First-principles data

Calculations on the reaction Si-O + HBr → Si-Br + H-O of one molecule with one Si-O bond in amorphous SiOₓ with x = 1.75 (modelled as Si40O70) (at one 1.63 Å bond picked as typical, with the attacked Si bonded to 4 O, and the leaving O to 2 Si at an angle of 137° to the bond) with r2SCAN+rVV10 (remark: this method missed its lab check on reaction energies; the glass is a bond-switching model) yield a reaction energy relative to the gas-phase molecule and the pristine glass (negative = exothermic) of 1.40 eV.

With r2SCAN+rVV10//rev-vdW-DF2, we obtain for the elementary step HCOOH* → COOH* + H* on C₂H₅-covered Ru(10-15) with 5.9 preadsorbed C₂H₅ per nm² (1.35 nm² cell) (remark: not checked against measurements; the layer rearranges into a higher form than its reference, and a lower one may exist; the layer rearranges into a lower form than its reference; the layer has a lower arrangement that the search missed; the search may have missed a lower arrangement of the layer) a reaction energy with each species adsorbed separately of -0.83 eV.

With HSE06-D3(BJ)//r2SCAN+rVV10 with a ωB97M-V cluster correction, we obtain for the etch step F(g) → F (on the site's own Ge), with the surface's Ge-Ge (the named bond) parted (the first reaction of F• near the Ge-Ge chain bond of (*Ge)(*GeF)GeF2; once the site has reacted with 1 F2) on Ge(110), with one F on each top Ge atom (1.36 nm² cell) (remark: not checked against measurements) a ΔE from the separated reactants to the product of -3.22 eV.

Calculations on the reaction Si(CH3)2(N(C(CH3)(NCH(CH3)2))(CH(CH3)2))* → Si(CH3)(N(C(CH3)(NCH(CH3)2))(CH(CH3)2))* + CH3* on Co(0001) with rev-vdW-DF2 (remark: not checked against measurements) yield a reaction energy with each species adsorbed separately of -0.27 eV.

Calculations on the reaction CoH* + H* → Co* + H2* on Co/Si-terminated CoSi2(110) with r2SCAN+rVV10//rev-vdW-DF2 (remark: this method puts whole depositions too far uphill) yield a reaction energy with each species adsorbed separately of 0.11 eV.

Calculations on the reaction Cu(hfac)* + H* → Cu* + Hhfac* on Al/Cu-terminated θ-CuAl2(101) (Hhfac: hexafluoroacetylacetone (enol), hfac: hexafluoroacetylacetonate) with RPBE//rev-vdW-DF2 (remark: this method puts whole depositions too far uphill) yield a reaction energy with each species adsorbed separately of 0.32 eV.

With rev-vdW-DF2//r2SCAN+rVV10, we obtain for the etch step F2(g) → F (on 1 Ge) + F (on 1 Si) (F2 breaking its F-F bond) on bare Si₀.₅Ge₀.₅(100) in the p(2×2) buckled-dimer reconstruction (1.22 nm² cell) (remark: not checked against measurements; one random arrangement of the alloy) a reaction energy ΔEr (product relative to isolated reactants) of -7.53 eV.

With optB88-vdW//rev-vdW-DF2, we obtain for the decomposition of Ni(CH₂CHCH₂)* into Ni(CH₂CHCH)* and H* over Ni/Si-terminated NiSi(010) (lattice constants ordered b < a < c) (remark: this method puts whole depositions too far uphill) a reaction energy with each species adsorbed separately of 0.20 eV.

With RPBE//rev-vdW-DF2, we obtain for the reaction CH3CHCH2* → CH2CHCH2* + H* on Ir(100) (remark: not checked against measurements) a reaction energy with each species adsorbed separately of -0.37 eV.

With RPBE//r2SCAN+rVV10, we obtain for the ligand transfer F* + SiCl4 → Cl* + SiFCl3, which hands Cl to a top Al atom (originally bonded to 5 F) on α-AlF₃(01-12) at the pentacoordinated surface site (1.92 nm² cell) (remark: not checked against measurements; the ligand ends on another atom) a ΔE_rxn from the most strongly bound state found to the separated products of 0.08 eV.

With rev-vdW-DF2//r2SCAN+rVV10, we obtain for the etch step OH(g) → OH (on its neighbour Si and a further Si), with the surface's Si-Si parted (the first reaction of OH• near the Si-Si back bond of (*Si)2Si(OH)2; once the site has reacted with 1 H2O) on Si(111), with one H on each top Si atom (1.15 nm² cell) (remark: not checked against measurements; its electronic state is in doubt) a ΔE from the separated reactants to the product of -2.00 eV.

Calculations on the reaction P-O + H2S → P-SH + H-O of one molecule with one P-O bond in borophosphosilicate glass (Si₂₈B₆P₄O₇₅, B:P:Si = 3:2:14) (at one 1.57 Å bond picked for a low transition state and for a low product, with the attacked P bonded to 4 O, and the leaving O to 1 P and 1 Si at an angle of 151° to the bond) with r2SCAN+rVV10 (remark: this method missed its lab check on reaction energies; the glass is a bond-switching model) yield a reaction energy relative to the gas-phase molecule and the pristine glass (negative = exothermic) of -0.10 eV.

Calculations on the surface reaction AlH₂I* → AlHI* + H* on aluminum-terminated D023-ZrAl₃(110) with r2SCAN+rVV10//rev-vdW-DF2 (remark: this method puts whole depositions too far uphill) yield a reaction energy with each species adsorbed separately of 0.23 eV.

Calculations on CH₃NC(ads) → CH₂NC(ads) + H(ads) on C54-TiSi₂(131) (Si/Ti termination, a < b < c) with RPBE//rev-vdW-DF2 (remark: not checked against measurements) yield a reaction energy with each species adsorbed separately of 0.56 eV.

Calculations on the reaction Mg-O + NH3 → Mg-NH2 + H-O of one molecule with one Mg-O bond in glassy CaMgSi₂O₆ (at one 1.97 Å bond picked for a low product, with the attacked Mg bonded to 4 O, and the leaving O to 1 Si and 2 Mg at angles of 112° and 125° to the bond) with rev-vdW-DF2 on r2SCAN+rVV10 geometries (remark: the same calculation in r2SCAN+rVV10 missed its lab check on reaction energies; a learned potential made the glass; other bonds change too; the search is unsure in glasses with a metal; the attacked bond doesn't fully break) yield a reaction energy relative to the gas-phase molecule and the pristine glass (negative = exothermic) of 0.38 eV.

Calculations on the reaction Al(N(CH3)2)2(acac)* → Al(N(CH3)2)(acac)* + N(CH3)2* on Al-terminated NiAl(100) (acac: acetylacetonate) with optB88-vdW//rev-vdW-DF2 (remark: this method puts whole depositions too far uphill) yield a reaction energy with each species adsorbed separately of -0.33 eV.

With optB88-vdW//rev-vdW-DF2, we obtain for the reaction Ni(tmeda)Cl* + Al(C2H5)3Cl* → Ni(tmeda)(C2H5)Cl* + Al(C2H5)2Cl* on Al-terminated Ni2Al3(10-11) (tmeda: tetramethylethylenediamine) (remark: this method puts whole depositions too far uphill; a bond is so stretched that an adsorbate may be little more than its pieces; a pose with a barely broken bond is lower) a reaction energy with each species adsorbed separately of 0.95 eV.

Calculations on the reaction AlH(iPr-amd)* → Al(iPr-amd)* + H* on Al/Cu-terminated η2-CuAl(001) (axes b < c < a) (iPr-amd: N,N'-diisopropylacetamidinate) with r2SCAN+rVV10//rev-vdW-DF2 (remark: this method puts whole depositions too far uphill) yield a reaction energy with each species adsorbed separately of 0.84 eV.

Calculations on the reaction CH3C* → CH2C* + H* on Rh(100) with r2SCAN+rVV10//rev-vdW-DF2 (remark: not checked against measurements) yield a reaction energy with each species adsorbed separately of 0.06 eV.

With rev-vdW-DF2, we obtain for the surface reaction HI(a) → H(a) + I(a) over Si-terminated NiSi₂(111) precovered by I at 6.9 per nm² (1.15 nm² cell) (remark: not checked against measurements; an adsorbed state may be short-lived) a reaction energy with each species adsorbed separately of -0.86 eV.

With RPBE//r2SCAN+rVV10, we obtain for the etch step ClF3(g) → ClF (near the surface, with no covalent bond to it) + F (on 1 As) + F (on 1 In) (ClF3 breaking its Cl-F bond) on bare In0.5Ga0.5As(110) (1.46 nm² cell) (remark: not checked against measurements; a lower product lies off this path; the alloy is an ordered stand-in) a reaction energy ΔEr (product relative to isolated reactants) of -3.67 eV.

Calculations on MoOI₂* → MoOI* + I* on the Si-terminated Mo₅Si₃(110) surface with RPBE//rev-vdW-DF2 (remark: this method puts whole depositions too far uphill) yield a reaction energy with each species adsorbed separately of -0.16 eV.

Calculations on the reaction O-Ti(C5Me5)(OMe)2* + O3 → O-Ti(OMe)2(C5Me5O3)* (oxidant's insertion; following O-H* + Ti(C5Me5)(OMe)3 → O-Ti(C5Me5)(OMe)2* + MeOH; the grafted Ti is bonded to one O of the surface) on low-cristobalite SiO₂(101) with 4.9 single silanol groups per square nanometre (1.63 nm² cell) with HSE06-D3(BJ)//r2SCAN+rVV10 (remark: not checked against measurements) yield a ΔE_rxn from the separated reactants to the product of -0.88 eV.

With r2SCAN+rVV10, we obtain for the etch step *NiI + *I → NiI2(g) (the Ni is an adatom, and takes I from the terrace) on (111) surface of nickel carrying 1.2 I per nm² on the terrace (0.83 nm² cell) (remark: not checked against measurements; the open-shell product is less sure) a reaction energy to the separated products of 3.97 eV and a desorption energy (E_des) of the gas-phase product of 4.16 eV.

Calculations on the reaction In-O + HBr → In-Br + H-O of one molecule with one In-O bond in amorphous InGaZnO4 (at one 2.2 Å bond picked as typical, with the attacked In bonded to 5 O, and the leaving O to 2 Zn and 2 In at angles of 103°, 104° and 105° to the bond) with PBE0-D3(BJ) on r2SCAN+rVV10 geometries (remark: the same calculation in r2SCAN+rVV10 missed its lab check on reaction energies; a learned potential made the glass; other bonds change too; the search is unsure in glasses with a metal; the molecule falls apart with no barrier) yield a reaction energy relative to the gas-phase molecule and the pristine glass (negative = exothermic) of 1.25 eV.

With ωB97M-V//r2SCAN+rVV10, we obtain for the ligand transfer F* + Sn(CH3)4 → CH3* + SnF(CH3)3, which hands CH3 to a top Zn atom (originally bonded to 4 F and 1 O) on fluorinated wurtzite ZnO (10-10) surface with an F coverage of 11.9 nm⁻² (1.34 nm² cell) (remark: not checked against measurements; the surface is metastable, as it has a lower form) a reaction energy from the separated reactants to the separated products, in the surface's lowest form found of 0.37 eV.

With rev-vdW-DF2, we obtain for the reaction RuH2(PF3)3* → RuH(PF3)3* + H* on Al/Ru-terminated RuAl(110) (remark: this method puts whole depositions too far uphill) a reaction energy with each species adsorbed separately of -0.27 eV.

Calculations on the reaction Cl* + H* → HCl(g) (recombinative desorption) at two top atoms that face each other across a trough (In-Cl and As-H) on otherwise clean InAs(110) (1.57 nm² cell) with ωB97M-V//r2SCAN+rVV10 (remark: not checked against measurements) yield a reaction energy to the separated products of 1.05 eV, a reaction energy to the adsorbed products, before desorption of 0.63 eV and an E_des of the gaseous product of 0.43 eV.

With RPBE//rev-vdW-DF2, we obtain for the dissociation of Ta(CH₃O)₂(NH₂)* into Ta(CH₃O)₂(NH)* and H* on N-terminated ε-TaN(10-11) (remark: this method puts whole depositions too far uphill) a reaction energy with each species adsorbed separately of -1.42 eV.

With r2SCAN+rVV10, we obtain for the etch step (*N)2(*NH)SiF + HF(g) + HF(g) → (*N)(*NH)SiF2 + *NH + HF(g) (HF breaking the Si-N back bond (to *N), with a second HF as the proton's relay) on amorphous Si₃N₄ surface with 4.3 F/nm² and 4.3 NH/nm² (at the Si that starts bonded to F at 1.59, N at 1.69, N at 1.80 and N at 1.84 Å, whose 1.80 Å bond breaks, 1.16 nm² cell) (remark: not checked against measurements; a ligand bridges two atoms, which the equation doesn't show; its edge-sharing tetrahedra may be unusually reactive; one patch of a glass that a learned potential made; one site of one small amorphous model; the surface is metastable, as it has a lower form) an energy of reaction for infinitely separated reactants and products of -0.38 eV.

With r2SCAN+rVV10//rev-vdW-DF2, we obtain for the reaction BF2* → BF* + F* on Pt(111) (remark: not checked against measurements) a reaction energy with each species adsorbed separately of 1.02 eV.

With rev-vdW-DF2, we obtain for the reaction CH2CCHCCH* → CH2CCHCC* + H* on Sc/Si-terminated ScSi(010) (axes c < a < b) (remark: not checked against measurements) a reaction energy with each species adsorbed separately of 0.50 eV.